Crystal & Space group & Case & Functional & Remark & Net p spin on the atom (in its PAW sphere) [electrons] \\
\hline
polar orthorhombic hafnium oxide & Pca2$_1$ & Al on the Hf site, charge +1, spin 1, about C1 symmetry, nucleus: O with 3 Hf at 2.00 to 2.22 Å, 2.67 Å from the atom with the most spin & DFT-HSE06 & a lower, rearranged state exists; the electron may be partly the host's own & 0.046 \\
cubic indium oxide & - & vacancy on the In sublattice, charge -2, spin 1/2, on the In site with 6 O at a mean 2.19 Å, about C1 symmetry, nucleus: O with 3 In at 2.20 to 2.28 Å, with the most spin & DFT-HSE06 & this charge is never the stable one & 0.687 \\
alpha-quartz silica & - & vacancy on the Si sublattice, charge -1, spin 1/2, about C1 symmetry, nucleus: O with 2 Si at 1.61 Å, 2.5 Å from the atom with the most spin & DFT-HSE06 & this charge is never the stable one & 0.036 \\
alpha-alumina & - & oxygen divacancy, charge -1, spin 1/2, about Ci symmetry, nucleus: O with 4 Al at 1.85 to 2.01 Å, 3.2 Å from the atom with the most spin, mean of 2 alike & DFT-HSE06 & - & 0.014 \\
beta-silicon nitride & - & vacancy on the N sublattice complexed with Al on the Si site, charge -1, spin 1/2, on the N site with 3 Si at a mean 1.73 Å, about Cs symmetry, nucleus: N with 3 Si at 1.73 to 1.76 Å, 3.6 Å from the atom with the most spin, mean of 2 alike & DFT-HSE06 & - & 0.008 \\
rutile TiO2 & P42/mnm & Cu on Ti's site, charge -1, spin 1, about D2h symmetry, nucleus: O with 2 Ti at 1.91 to 1.92 Å and 1 Cu at 1.99 Å, 1.99 Å from the atom with the most spin, mean of 2 alike & DFT-HSE06 & - & 0.091 \\
alpha-quartz GeO2 & P3121 & vacancy of O, charge +1, spin 1/2, about C1 symmetry, nucleus: O with 2 Ge at 1.74 to 1.75 Å, 3.33 Å from the atom with the most spin & DFT-HSE06 & this charge is never the stable one & 0.003 \\
HfZrO4 & Pc & C on O's site, polar orthorhombic phase, Hf and Zr in alternate (001) planes, charge +1, spin 1/2, on the O site with 2 Hf and 2 Zr at a mean 2.19 Å, about C1 symmetry, nucleus: O with 2 Hf at 2.13 to 2.23 Å and 2 Zr at 2.15 to 2.24 Å, 2.79 Å from the atom with the most spin & DFT-HSE06 & this charge is never the stable one & 0.012 \\